DFT results

Formula & Symmetry & System & Method & Remark & Result \\
\hline
rhombohedral Pt$_2$CsSe$_3$ & R-3m & +1% biaxial strain in the (0001) plane, other dimensions held & PET-OMAD-S+D3(BJ) (machine-learned potential) & - & energy relative to the unstrained cell 1.540 meV/atom; mean in-plane stress, positive in tension 0.928 GPa \\
wurtzite indium(III) arsenide & P6$_3$mc & -1.5% biaxial strain in the (0001) plane & PBE & - & energy relative to the unstrained cell 5.124 meV/atom; mean in-plane stress, positive in tension -1.716 GPa \\
rhombohedral BTO & R3m & -1% uniaxial strain along [0001] & PBE & - & energy relative to the unstrained cell 0.957 meV/atom; uniaxial stress, positive in tension -2.027 GPa \\
Zn$_2$HfSnO$_6$ & No. 146 & (0001)-plane biaxial strain: +2%, cell clamped out of plane & PBE & doubtful: the cells may differ in a second way, such as a distortion that only some of them made, so their differences needn't come from the stated change & energy relative to the unstrained cell 9.819 meV/atom; mean in-plane stress, positive in tension 5.576 GPa \\
tetragonal Pb$_3$STe$_2$ & I4/mmm & +2.4% uniaxial strain along [001], other dimensions held & PBEsol & - & energy relative to the unstrained cell 6.235 meV/atom; uniaxial stress, positive in tension 2.554 GPa \\
orthorhombic GeSi$_3$O$_8$ & Immm & +1.5% biaxial strain in the (010) plane & PET-OMat-S (machine-learned potential) & - & energy relative to the unstrained cell 8.062 meV/atom; mean in-plane stress, positive in tension 9.758 GPa \\
α-BFO & - & +1% biaxial strain in the (0001) plane & MACE-MPA-0 (machine-learned potential) & - & energy relative to the unstrained cell 2.327 meV/atom; mean in-plane stress, positive in tension 2.806 GPa \\
trigonal ZnMgO$_2$ & P3m1 & +1.6% biaxial strain in the (0001) plane & rigid-ion Morse (force field) & - & energy relative to the unstrained cell 2.433 meV/atom; mean in-plane stress, positive in tension 1.864 GPa \\